Simulation summary

r2SCAN with spin–orbit coupling gives Rb2MgPd2O6 (C2/m) an energy separation of the spin-split valence bands of 0.00 meV, a spin-splitting parameter α of the valence band of 0.00 eV Å, a conduction band spin-splitting energy of 0.00 meV and a k-linear conduction-band spin-splitting coefficient of 0.00 eV Å.

r2SCAN with spin–orbit coupling predicts that C9H19O4PSi (P21) has an energy separation of the spin-split valence bands of 0.00 meV and a conduction band spin-splitting energy of 0.00 meV.